Simulation summary

| Formula | Symmetry | Theory | Remark | Energy relative to the Pnnm phase [meV/atom] |
|---|---|---|---|---|
| tetragonal plumbic oxide | I41/amd, tetragonal | SevenNet-l3i5 (machine-learned potential) | - | 55.03 |
| MgSe2 | C2/m | PET-OMat-S (machine-learned potential) | - | 55.32 |
| tetragonal indium(II) sulfide | I4/mmm, tetragonal | optB88-vdW | doubtful: it includes the strain energy of another functional's geometry | 25.70 |
| CaCl2 | P42/mnm | r2SCAN+D3(BJ) | doubtful: it includes the strain energy of another functional's geometry | 2.60 |